Computed values

DFT (r2SCAN) gives interstitial Si in bixbyite In2O3 (space group Ia-3) (charge +4) a Si–O interatomic distance (2 closest O neighbours) of 1.61 Å, a k_stretch(Si–O) for the 2 nearest O atoms of 27.1 eV/Å², a silicon–oxygen separation for the 3rd to 4th closest neighbouring oxygen atoms of 1.65 Å and a radial force constant per pair for the 3rd to 4th shortest Si–O distances of 22.1 eV/Å².